First-principles data

With HISS+SOC, we obtain for a sheet of Li2TeCl6 [P-31m] (3 layers) a CBM depth below vacuum of 4.3 eV. With MS1, we obtain for the (110) facet of cesium bromide (CsBr2) [I4/mmm, #139] (10.3 Å film) a CBM depth below vacuum of 3.1 eV. With MS-PBEl, we obtain for In6PSb5 (100) [C2, #5] (13.6 Å film) a CBM depth below vacuum of 4.0 eV. With PBEsol, we obtain for the (100) surface of CeCo2Ge2 [I4/mmm] (4.0 Å film) a CBM depth below vacuum of 4.0 eV. Calculations on ZnCdSSe (010) [Pm, #6] (10.1 Å film) with vdW-DF-cx yield a CBM depth below vacuum of 3.8 eV. With TASK, we obtain for a two-dimensional structure of HfTeHI [R3m, #160] (1 layer) (remark: doubtful) a CBM depth below vacuum of 1.8 eV. Calculations on the (001) surface of Mg2C3 [Pnnm] (3.7 Å film) with SCAN yield a CBM depth below vacuum of 2.2 eV. With WC, we obtain for the (010) facet of potassium ruthenium oxide (KRuO3) [P2_1/c, #14] (8.2 Å film) (remark: doubtful) a CBM depth below vacuum of 3.5 eV. Calculations on the (010) surface of TlGaO2 [Ima2] (8.0 Å film) with LDA yield a CBM depth below vacuum of 2.8 eV. With LDA, we obtain for a sheet of CoI3 [R-3] (3 layers) a CBM depth below vacuum of 4.9 eV. With HSE06, we obtain for Ge2STe (010) [P2_1/m, #11] (8.0 Å film) a CBM depth below vacuum of 4.0 eV. With r2SCAN, we obtain for Pb5SSe3Te (100) [I4mm, #107] (8.7 Å film) a CBM depth below vacuum of 3.5 eV. With r²SCAN+D3(BJ), we obtain for indium tungstate (100) [Pbcn, #60] (13.5 Å film) a CBM depth below vacuum of 3.9 eV. With HSE06, we obtain for Zn2MgS2Se (100) [Imm2, #44] (5.8 Å film) a CBM depth below vacuum of 3.1 eV. With HSEsol, we obtain for beta-lithium aluminium hydride (001) (5.2 Å film) a CBM depth below vacuum of 1.8 eV. Calculations on a two-dimensional structure of magnesium tin oxide (Mg3Sn5O8) [Cmm2, #35] (1 layer) with HSE06+D3 (remark: doubtful) yield a CBM depth below vacuum of 2.6 eV. With HSE06, we obtain for the (010) facet of scandium gallium aluminum nitride (Sc3GaAlN5) [Imm2, #44] (6.6 Å film) a CBM depth below vacuum of 2.6 eV. With r²SCAN+rVV10, we obtain for a two-dimensional structure of manganese platinum sulfide (Mn3PtS8) [R-3m, #166] (1 layer) a CBM depth below vacuum of 5.4 eV. Calculations on the (100) surface of Ag2CdGeS4 [I-42m] (8.4 Å film) with HSE06 yield a CBM depth below vacuum of 5.2 eV. With HSE06, we obtain for layered antiperovskite Na4OI2 (100) (9.3 Å film) a CBM depth below vacuum of 2.0 eV. Calculations on the (11-20) facet of sodium lutetium selenide (NaLuSe2) [R-3m, #166] (10.0 Å film) with sX-LDA yield a CBM depth below vacuum of 3.1 eV. Calculations on the (100) surface of Rb2NiBr5 [I4mm] (14.9 Å film) with HSE06 yield a CBM depth below vacuum of 5.9 eV. With MS2, we obtain for HgCd2Se2Te (100) [Imm2, #44] (11.0 Å film) a CBM depth below vacuum of 4.4 eV. With PBEsol, we obtain for the (110) surface of Zn2OSe [I-42d] (3.6 Å film) a CBM depth below vacuum of 3.6 eV.